Crystal  System  Method  Remark  Result
an isolated pair of neutral Al and Ca atoms  lowest electronic state found, relative to the separate atoms  scalar-relativistic LDA  not checked against measurements  V(r = 1.6 Å) 7.948 eV; V(r = 1.8 Å) 4.109 eV; V(r = 2 Å) 1.755 eV; V(r = 2.2 Å) 0.372 eV; V(r = 2.4 Å) -0.349 eV; V(r = 2.6 Å) -0.634 eV
H₂SO₄-assisted Si(OH)₃-NH₂ + H2O reaction (aqueous Si–N cleavage, silicon nitride cluster model)  3 additional explicit water molecules, 1 M preassociated etchant, associative pathway  B3LYP-D4/C-PCM  this method missed its lab check; ωB97M-V's Si-N barriers are far below those from measured etch rates  ΔG at 25 °C from the lower to the upper of the two points defining the ωB97M-V barrier 25.4 kJ mol⁻¹